DFT results

CuLuO$_{2}$ (space group No. 166), (01$\bar{1}$5) surface, terminated by a half-occupied layer of LuO$_{2}$, with Cu beneath, from the bulk band edges / HSE / valence band maximum below the vacuum level 6.03 eV
CrF$_{6}$Mg (space group No. 148), (01$\bar{1}$2) surface, F-terminated, with 2 F beneath, from the bulk band edges / HSE / valence band maximum below the vacuum level 10.58 eV